With DFT (r2SCAN), we obtain for As2 O6 Pa1 Rb1 (R-3, rhombohedral) a Rb 4p orbital occupancy per atom of 6.0, an occupied Rb 4p band centre relative to the VBM of -9.93 eV, a Pa 6d orbital occupancy per atom of 1.6, an occupied Pa 6d band centre relative to the VBM of -3.55 eV, a Pa 5f orbital occupancy per atom of 1.5 and an occupied Pa 5f band centre relative to the VBM of -2.33 eV. With DFT (r2SCAN), we obtain for Mg6HgCd2 (P-62m) a product of resistivity and electron mean free path along the least favourable axis of 17.4 ×10⁻¹⁶ Ω m². Calculations on Os-189 Moessbauer spectrometry of Li6OsO6 (lithium osmium oxide) (R-3, rhombohedral) with DFT (r2SCAN) yield an osmium isomer shift δIS (rel. to Ir-189 source) of -1.04 mm/s. Calculations on TiVSe4 (titanium vanadium selenide) (P2/m, monoclinic) with r2SCAN+rVV10 yield a μ0M of 0.11 T and a spin polarisation P(EF) of 59 %.